First-principles data

monoclinic N3SrW in P21/c, No. 14 was studied in r²SCAN, where its volume equals 14.9 Å³/atom.
stillwellite-type barium borophosphate was studied in HSE06, where its calculated band gap equals 7.55 eV.
the (110) tetragonal ordered Hf0.5Zr0.5TiP surface in I4mm, No. 107 was studied in r²SCAN, where its surface energy equals 2.05 J/m2.
orthorhombic DyGaNi2 in Pmma, No. 51 was studied in r²SCAN, where its volume equals 15.9 Å³/atom.
Within HSE06, trigonal As2Ca4O9 in P-3c1, No. 165 is found to have a calculated least direct gap of 5.19 eV.
Within r²SCAN, the (101) tetragonal CoIn8Sc2 surface in P4/mmm, No. 123 (non-spin-polarized) is found to have a surface energy of 0.89 J/m2.
Within Meep, on r²SCAN, rhombohedral strontium subnitride (Sr2N) in R-3m, No. 166 is found to have a wire-grid extinction ratio at 193 nm of 9.3 dB and a wire-grid transmittance at 193 nm of 31 %.
hexagonal Be2Hf in P6/mmm, No. 191 was studied in PBEsol, where its shear modulus equals 108 GPa and its Young's modulus equals 254 GPa.